[r2SCAN+rVV10] zero-bias junction of FE ZrO₂(001) (Pca2_1) with Ti-terminated TiN(111) on both sides, 8 cation planes thick, rock-salt TiN strained to fit the film, abrupt single-domain model, polarization counted from cubic fluorite, with 1/2 F added for each outermost cation at its top interface, polarized away from the top interface, at the interface that the polarization points away from (remark: not checked against measurements): density of atomic contacts across the interface between film-side Zr and electrode-side Ti = 22.5 per nm², shortest Zr(film)–Ti(electrode) distance = 3.03 Å, ⟨d⟩ of Zr(film)–Ti(electrode) contacts = 3.39 Å